First-principles data

## TiSnS4, P substituting for S (next to 1 Sn and 2 Ti) in a sheet, under -3% of biaxial strain in its plane, 1 in 24
PBE results
remark: doubtful
work function: 5.42 eV

## GeSiP2 [#8]
PBE+D3(BJ) results
bulk elastic modulus: 40 GPa

## Cs3Rb3Cl3IBr2(100) [#35], 8.7 Å thick
PBE results
remark: doubtful: it includes the strain energy of another functional's geometry
surface energy per unit area: 0.16 J/m2

## half-Heusler HfNiSi(110), 4.0 Å thick
RPBE results
calculated lowest direct bandgap: 0.247 eV

## beta-tin-type indium monoantimonide(100), 14.9 Å thick
revPBE results
work function: 4.21 eV
measured: InSb (zinc blende, F-43m): work function 4.77 eV

## In4Ga2TeSe5, freestanding sheet
PBEsol results
a-axis lattice constant: 3.953 angstrom
b-axis length: 10.45 angstrom
average distance from each atom to its closest neighbor: 2.580 angstrom
height difference Δz between the highest and lowest atoms: 5.433 angstrom
mean bond length at the In site for 4-fold coordination: 2.672 angstrom

## MoReSn2S8 [#25], Bi at the Sn position (site 2 of 2), on 1 of 4 sublattice sites
PBE+D3(BJ) results
a-axis lattice constant: 3.320 angstrom
b-axis length: 11.74 angstrom
c lattice constant: 6.274 angstrom
average distance from the impurity site to the 6 nearest atoms: 2.737 angstrom
relative change in volume per atom: 1.210 %

## Na2ZnHfO4 [#12]
LDA results
calculated maximum bandgap in the neighbourhood of the Fermi energy: 2.850 eV
calculated energy separation between the highest filled and lowest empty states: 2.850 eV

## fluorite-type lutetium dihydride(110), 8.8 Å thick
PET-OMat-S (machine-learned potential) results
surface energy per unit area: 1.12 J/m2

## sodium yttrium tetrafluoride (NaYF4) [#166], (11-20) surface plane, 7.9 Å thick
PBE results
remark: doubtful
film thickness t from the outermost nuclear positions: 6.136 angstrom

## SnSi3(010) [#42], hydrogen-terminated film, 19.3 Å thick
rSCAN results
remark: doubtful: it includes the strain energy of another functional's geometry
E_surf with the bulk solid and H2 molecules as reference states: 0.271 J/m2

## Pb3SiC2 [#156], freestanding sheet, number of layers: 2
rev-vdW-DF2 results
density of electronic states g(E) within roughly 0.2 eV on either side of the Fermi level: 0.299 states/eV per atom